{"formula": "low-density a-InGaZnO4 model with ρ = 4.75 g·cm⁻³", "case": "In atom (bonded to 5 O; 3.54 Å from the defect) at interstitial H (charge -1; as H on metal; nearest metals Ga at 1.5 Å, In at 3.0 Å, Ga at 3.2 Å, Ga at 3.4 Å and Ga at 3.5 Å)", "xc": "HSE06 on r²SCAN geometries", "remark": "such values missed their lab check, which had only other elements; a learned potential made the glass; usually not the lowest form at this charge", "quadrupole coupling C_Q of ¹¹⁵In [MHz]": 128}